Simulation summary

Calculations on a vacant Si site near the boundary between SiO2 and a Si(111) substrate (depth 0.7 Å in Si (interface 2), 1 O + 3 Si coordination) with TASK (remark: one site in one model; one charge is only metastable; a nearby site is lower; a lower state of another sort isn't counted; the defect moves or rebonds away from this site; the same calculation in HSE06 missed its lab check) yield a trap energy ET − EV for the +2/+1 transition, referenced to the Si valence band of -1.22 eV.
With DFT-r2SCAN, we obtain for interstitial H near the interfaces of ZrO2 on an interfacial SiO2 layer on Si(001) (in amorphous ZrO2, 1.6 Å away from interface 3, the second interface between SiO2 and ZrO2, in charge state +1 bonded to 1 O, in charge state -1 to 2 Zr) (remark: one site in one model; the glass itself may hold the carrier; its depth differs with its charge; the same calculation in HSE06 missed its lab check) a trap energy ET − EV for the +1/-1 transition, referenced to the Si valence band of 0.34 eV.